DFT results

| compound | symmetry | case | functional | 50% thermal conductivity accumulation frequency [1/cm] | 90% thermal conductivity accumulation frequency [1/cm] |
|---|---|---|---|---|---|
| La2SiO5 (lanthanum monosilicate) | C2/c | at 600 K | DFT (r2SCAN) | 52 | 383 |
| AlGaTeO6 | P4_2nm | at 300 K | DFT (r2SCAN) | 95 | 204 |
| TaCu2AgSe4 | P-42m | at 600 K | r2SCAN+rVV10 | 26 | 49 |
| GaInZn3O6 | R3m | at 600 K | DFT (r2SCAN) | 66 | 170 |
| Ga4CdSb4Se | R3m | at 600 K | r2SCAN+rVV10 | 40 | 85 |
| MnNiMg6O8 | P4/mmm | at 300 K | r2SCAN+U | 85 | 291 |
| dysprosium orthoaluminate perovskite | - | at 300 K | DFT (r2SCAN) | 73 | 311 |
| Ca4GeP4 | P4_2/nmc | at 300 K | DFT (r2SCAN) | 49 | 146 |
| BaGe2O5 (barium digermanate) | Cmce | at 600 K | DFT (r2SCAN) | 62 | 312 |
| RhBaSbO6 | P312 | at 300 K | DFT (r2SCAN) | 59 | 173 |
| Cr2MnTeO8 | Cmmm | at 300 K | r2SCAN+U | 108 | 260 |
| AlSr2O3F | P4/nmm | at 600 K | DFT (r2SCAN) | 95 | 487 |
| MnP2S6 | C2 | at 300 K | r2SCAN+rVV10 | 56 | 121 |
| Tc2Sm2O7 | Fd-3m | at 300 K | DFT (r2SCAN) | 54 | 184 |
| VMg3O4 | Cmmm | at 600 K | r2SCAN+U | 148 | 346 |
| Ta2Mn2Mg2O9 | P-3c1 | at 300 K | r2SCAN+U | 61 | 120 |
| Zn2MnS3 | Cc | at 300 K | DFT (r2SCAN) | 50 | 83 |
| PdCrSnO6 | P42nm | at 600 K | DFT (r2SCAN) | 91 | 212 |
| KCdSb | P4/nmm | at 300 K | r2SCAN+rVV10 | 32 | 110 |
| Ti3GeO8 | C222 | at 300 K | DFT (r2SCAN) | 87 | 250 |
| inverse trirutile WV2O6 | - | at 600 K | r2SCAN+U | 78 | 263 |
| CoZnCuF6 | C2/c | at 300 K | r2SCAN+U | 63 | 185 |
| stranskiite (CuZn2As2O8) | - | at 600 K | DFT (r2SCAN) | 58 | 170 |
| Ba2GeTe2S2 | P21/m | at 300 K | r2SCAN+rVV10 | 28 | 69 |
| MoPO4F | C2/m | at 300 K | r2SCAN+U | 77 | 203 |
| NiCo(TeO3)2 | C2 | at 300 K | r2SCAN+U | 42 | 166 |
| Pt3PdAg2S8 | P2/m | at 600 K | DFT (r2SCAN) | 34 | 138 |
| Au2BaGeSe2S2 | C2 | at 300 K | r2SCAN+rVV10 | 26 | 63 |
| WPtSrO6 | P312 | at 600 K | DFT (r2SCAN) | 54 | 145 |
| Y2CuP2O | C2/m | at 600 K | DFT (r2SCAN) | 51 | 212 |
| Mg3MnO4 | Pmmm | at 300 K | r2SCAN+U | 95 | 314 |
| Ga2ZnSe2S2 | C2 | at 600 K | DFT (r2SCAN) | 44 | 78 |